With SevenNet-l3i5 (machine-learned potential), we obtain for a neutral vacant gallium site (Va_Ga) (site 4 of 5) in monoclinic Ga7AlAs2Sb6 (space group Cm) (pure-element reservoirs, 32-atom supercell) an E_f of 1.2 eV.
With DFT-PBEsol, we obtain for a neutral vacant iridium site (Va_Ir) (next to 4 Al and 7 Cu) in trigonal Ir2Cu3Al3 (space group P3m1) (cell size N_atoms = 32) a N(E) within ~0.4 eV of EF of 0.396 states/eV per atom.